Calculated properties

Formula & Space group & Case & Functional & Remark & Largest local spin magnetic moment μ$_{spin}$ [μ_B] \\
\hline
Ca2LaRuO6 & R-3, rhombohedral & - & WC & - & 1.886 \\
ScCoCuIn & F$\bar{4}$3m & - & HSE06 hybrid DFT & doubtful & 1.881 \\
LiH$_{3}$NI & P2$_{1}$ & neutral vacant hydrogen site (Va$_\text{H}$) (site 1 of 3), 24 atoms per supercell & TASK & doubtful: differences from other cells or methods may come from unequal k-meshes, smearings or other settings & 0.694 \\
Ho2CP2O2 & C2/m & - & HSE06 hybrid DFT & - & 3.951 \\
wolframite-type scandium orthotantalate & P2/c & selenium incorporated on the scandium sublattice (Se$_\text{Sc}$), 1 out of 4 & DD-r2SCANH & doubtful: the result may have an error that comes from the set-up or the analysis & 0.281 \\
MgV$_{4}$S$_{8}$ & F$\bar{4}$3m & - & DFT (PBEsol) & doubtful: the moment doesn't fit the electron count, so bands are partly filled on this k-mesh & 1.292 \\
LiMnF4 & P21/c & (110) surface, 8.5 Å film & r2SCAN meta-GGA & - & 3.445 \\
TiTaO$_{4}$(001) surface & P2/c & 10.0 Å thick film & PBEsol+U & - & 0.910 \\